DFT results

silicon at the Σ19 (116)[1-10] symmetric tilt boundary of body-centered cubic Mo (one impurity atom per 0.61 nm²) was studied in RPBE (remark: only its sign in r2SCAN was checked against measurements), where its Rice-Wang strengthening energy per solute atom (positive = strengthening, negative = embrittling), solute in its most stable site on either fracture surface equals -0.08 eV. F at the hcp Ru Σ13 (31-40)[0001] symmetric tilt boundary (one impurity atom per 0.83 nm²) was studied in RPBE (remark: only its sign in r2SCAN was checked against measurements; the host has moments that may be an artifact), where its Rice-Wang strengthening energy per solute atom (positive = strengthening, negative = embrittling), solute in its most stable site on either fracture surface equals -3.76 eV. Al at the Σ3 (111)[1-10] symmetric tilt grain boundary in fcc Cu (one solute atom per 0.66 nm²) was studied in DFT (PBEsol) (remark: only its sign in r2SCAN was checked against measurements), where its Rice-Wang strengthening energy per solute atom (positive = strengthening, negative = embrittling), solute in its most stable site on either fracture surface equals -0.18 eV. substitutional Mn at the Ru site of the Σ5 (310)[001] symmetric tilt grain boundary in CsCl-type RuAl (one impurity atom per 0.84 nm²) was studied in r2SCAN meta-GGA (remark: not checked against measurements; the host has moments that may be an artifact), where its Rice-Wang strengthening energy per solute atom (positive = strengthening, negative = embrittling), solute in its most stable site on either fracture surface equals -1.02 eV, its change in work of separation per area, solute in the most favourable surface site on either side of the fracture equals -0.19 J/m^2 and its E(solute at its most stable site on either fracture surface) − E(solute substituted in bulk RuAl) equals -1.42 eV. titanium impurity at the CSL Σ5 (310)[001] symmetric tilt boundary in fcc rhodium (one impurity atom per 0.91 nm²) was studied in RPBE (remark: only its sign in r2SCAN was checked against measurements), where its Rice-Wang strengthening energy per solute atom (positive = strengthening, negative = embrittling), solute in its most stable site on either fracture surface equals -0.16 eV. Within r2SCAN meta-GGA, Co substituting for Al at the Σ3 (111)[1-10] symmetric tilt grain boundary in CsCl-type RhAl (one solute atom per 0.61 nm²) (remark: not checked against measurements; the fracture surfaces are metastable) is found to have a Rice-Wang ΔW_sep per solute, no solute migration to a better surface site after cleavage (< 0 embrittling) of 0.55 eV, a ΔW_sep per unit area, no solute redistribution after cleavage of 0.14 J/m^2 and a free-surface segregation energy ΔE_seg^FS in RhAl, relative to the solute on a substitutional bulk site, with the solute where cleavage leaves it (negative = segregation favored) of 0.29 eV. substitutional Sb on Si sites at the (111) twin boundary of MnP-type NiSi (one impurity atom per 1.14 nm²) was studied in RPBE (remark: not checked against measurements; the cut leaves faces that lie above the crystal's plain ones), where its Rice-Wang ΔW_sep per solute, no solute migration to a better surface site after cleavage (< 0 embrittling) equals -1.44 eV.